| compound | symmetry | system | method | remark | result |
|---|---|---|---|---|---|
| H2O2/NH3-mediated oxidation of the Si-Si bond of SiH(OSiH3)(SiH3)-SiH3 (cluster model for native silicon oxide) in water | - | stepwise oxidation mechanism, with 3 additional explicit waters, etchant as a preformed complex at 1 M | PBE0-D3(BJ)/SMD//B3LYP-D4 | this method missed its lab check | maximum Gibbs energy rise from the reactants or any minimum to a later transition state at 25 °C 40.1 kJ mol⁻¹; per-bond log10 TST rate (rate in s⁻¹) for 1 M preassociated etchant at T = 25 °C 5.8 |
| amorphous indium gallium zinc oxide with an atomic ratio of In:Ga:Zn = 4:1:1 | - | O atom (neighbours Ga at 1.85 Å (which has 4 O), In at 2.10 Å (4 O), In at 2.49 Å (6 O)), no defects, quench #7, broadening = 1 eV, energy calibrated to expt. ZnO peak | r2SCAN with a full core hole | not checked against measurements; a learned potential made the glass | maximum cross-section σ_max of the 1st of 4 O K-edge absorption peaks 1.13 Mb; O K-edge XANES peak height (absolute cross section, 2nd of 4 peaks) 0.62 Mb; O K-edge absorption cross section at the 3rd of 4 peaks 0.48 Mb; maximum cross-section of the 4th of 4 peaks in the O K-edge absorption spectrum 0.36 Mb |
| a single O adatom on Pd(100) | - | - | PBEsol | - | nearest-neighbour distance to Pd at the saddle point for the most facile hop 1.89 Å; transition-state height above the clean surface's topmost atom, for the lowest-barrier hop 1.31 Å; Bader charge at the saddle point for the most favorable hop -0.65 e; unsigned Hirshfeld spin moment of the adatom in the transition state for the easiest hop 0.00 μB |
| one hydrogen atom on free-standing monolayer hexagonal BN with a four-atom pore made by removing one N and its three neighbours | - | as landed | rev-vdW-DF2 on r2SCAN+rVV10 geometries | bonds of the sheet break open | M_tot (spin) 1 μB |
| bond-breaking step CH3CH2OH* → CH2CH2OH* + hydrogen adatom on ruthenium (0001) with a preadsorbed CH3 density of 5.9 nm⁻² | - | surface cell area 1.02 nm² | r2SCAN+rVV10//rev-vdW-DF2 | not checked against measurements | ΔE_rxn (species adsorbed separately) -0.27 eV |
| cubic InP | F-43m | interstitial Au atom, in the q = +1 charge state | r2SCAN | - | smallest eigenvalue of the on-site force-constant matrix of Au 1.7 eV/Å²; on-site force constant of Au along the intermediate principal axis 5.6 eV/Å²; on-site force constant of Au along the stiffest direction 5.6 eV/Å² |
| Pt thermal ALD on the Pt(111) surface with Pt(acac)2 as the precursor and H2O as the co-reactant | - | doses: 10 Pa for 2 s then 100 Pa for 10 s, with 5 s purges, acac: acetylacetonate | a mean-field microkinetic model on rev-vdW-DF2 (worse than guessing on published processes) | this model missed its lab check; the model has no sink for the precursor's carbon, so any that stays limits growth; self-limited growth, with solid C favoured | net Pt deposition per ALD cycle at 300 °C 0.82 atoms/nm² |
| the reaction HCl* → Cl* + H* on Si-terminated TaSi2(10-12) precovered with 5.2 Cl per nm² | - | 1.53 nm² cell | harmonic transition-state theory on RPBE//rev-vdW-DF2 | any barrier to entering the layer is left out | log10(reaction probability per collision from the gas) at 300 °C, site blocking by the layer ignored -5.3 |